According to GGA-PBEsol, the band of the Hf-O stretch of OH bonded to Hf (mixed with the bend of OH bonded to Hf; the lower in wavenumber of 2 such; one mode per cell) at the reacting site before the step Hf-O-H* + SiMe3(NMe2) → Hf-O-SiMe3* + HNMe2 (earlier: HfCl4 binds at O-H and loses Cl as HCl, then H2O replaces the grafted group's Cl with OH, releasing HCl (three times)) on alpha-cristobalite SiO$_2$ (101) surface carrying 4.9 × 10¹⁴ single silanols/cm² (slab model with a cell area of 1.6 nm²) has a mean length of the stretching bonds of 1.993 Å.
According to optB88-vdW//rev-vdW-DF2, H$_2$O on the (111) surface of rhodium precovered with 3.0 CH$_2$CHCH$_2$ species per nm² (periodic surface cell of 1.01 square nanometres) (remark: the same calculation in rev-vdW-DF2 missed its lab check on clean surfaces) has an adsorption energy (negative if bound) of -0.38 eV.
At the HSE06 on r2SCAN+rVV10 geometries level, polar orthorhombic (Pca21) ZrO$_2$ with La on 6.25% of the cation sites and Cl on 3.12% of the anion sites (0 GPa, one Zr$_{30}$La$_2$O$_{62}$Cl$_2$ quasirandom supercell, spatially uniform +P to −P switching, cross-plane oxygen motion through Pbcm) shows a calculated band gap (at the transition state) of 5.16 eV.
At the PBEsol on HSE06 geometries level, Mg on Si's site next to P on C's site in 4H-SiC (P63mc) (4H polytype, charge +1, spin 1, on the quasi-cubic site of C and the quasi-cubic site of Si, about Cs symmetry, nucleus: P with 3 Si at 2.14 to 2.16 Å and 1 Mg at 2.36 Å, part of the defect, 3.19 Å from the atom with the most spin) (remark: the isotropic part lacks core polarization; in a test radical the isotropic part was over 25% off the all-electron value) shows an isotropic ³¹P hyperfine coupling a of 57.2 MHz and an axial ³¹P hyperfine coupling b (A∥ = a + 2b) of 15.2 MHz.
At the transition-state theory on r2SCAN+rVV10 with PBEsol's prefactor level, a single Au adatom at an A step (with a square microfacet) of Pt(111) (remark: this method missed its lab check on barriers; the slab's magnetism may be an artefact; only a scale, as the barrier is under 3 kT) shows a rate per path of descending the step by a hop (400 °C) of 7.2e+10 s⁻¹.
According to r2SCAN+rVV10, the band of the C-C stretch of CH3 bonded to C (the 3rd highest in wavenumber of 3 such; 2 modes per cell) at the reacting site after the step Si-H* + Mo(NtBu)2(NMe2)2 → Si-Mo(NtBu)2(NMe2)* + HNMe2 on dimerized Si(100) slab (2×1 reconstruction, one terminal H per dimer atom) (slab model with a cell area of 1.2 nm²) (remark: the product may have lower forms) has a mean length of the stretching bonds of 1.532 Å, a Cartesian force constant between the bond's two atoms (along the bond) of 16.0 eV/Å² and a share of the named motion in the band of 77 %.
At the rev-vdW-DF2//r2SCAN+rVV10 level, the reaction 1/2 Br2(g) → Br(surface) on Br-adsorbed GaAs(110) (θ = 11.8 Br/nm², initially adsorbate-free surface) (in-plane supercell area: 1.35 nm2) (remark: r2SCAN+rVV10 missed its lab check on metals; a rebuilt layer, which a real surface needn't reach) shows a mean reaction energy (from zero up to this coverage) of -1.28 eV and a mean reaction energy (from 8.9 per nm² up to this coverage) of -0.94 eV.
At the r²SCAN level, an O atom (bonded to 2 In and 1 Zn at 1.91 to 2.08 Å) in a-InGaZnO (In:Ga:Zn = 2:1:2) (pristine structure from quench run 5) (remark: such values missed their lab check; a learned potential made the glass) shows a quadrupole coupling C_Q of ¹⁷O of 4.80 MHz and a field-gradient asymmetry η of 0.23.
At the PBEsol + Landauer transport level, Zn-doped Σ5 (310)[001] symmetric tilt grain boundary in fcc Al (substitutional solute on the Al site, 0.99 atoms nm⁻²) (remark: the same calculation in r2SCAN missed its lab check on pure metals' clean boundaries; may not be converged) shows a specific resistance added to the clean boundary's of 0.009 fΩ m², a specific resistance of 0.327 fΩ m², a mean electron reflection probability of 33.1 % and a Landauer conductance per area of 1.014 ×10¹⁵ S/m².
According to r²SCAN, the iron-lithium pair (Fe$_{\mathrm{Ga}}$–Li$_{\mathrm{i}}$) in beta-Ga$_2$O$_3$ (lowest-energy configuration for each charge state) (remark: not checked against measurements) has a relaxation volume (charge 0) of 9.7 Å³.
According to PW6B95-D3(BJ)//ωB97X-D3(BJ), the gas-phase reaction Al(CH3CH(CH3)O)(CH3)2 + B(OH)(OSiH3)2 → Al(OB(OSiH3)2)(CH3)2 + CH3CH(CH3)OH (second reactant: a molecular model of boron's hydroxyl; surface modeled: silica) (remark: not checked against measurements; the new group bends back onto the metal, which a surface may not allow) has a reaction enthalpy at 298 K of -31.7 kJ/mol.
At the r2SCAN+rVV10 level, an epitaxial Al film lattice-matched in plane to bare cubic TaN(100) (2-monolayer film) (remark: includes a change of the substrate itself; a soft, vacancy-free slab, unlike the real crystal) shows a Bader charge per atom of the first layer of 0.53 e.